r²SCAN run on Ti on an Al site at the Σ9 (221)[1-10] symmetric tilt grain boundary of CsCl-structured NiAl, one solute atom per 0.74 nm² (remark: not checked against measurements) finished: energy change on moving the solute from a substitutional site in bulk NiAl to the most stable segregation site = -0.53 eV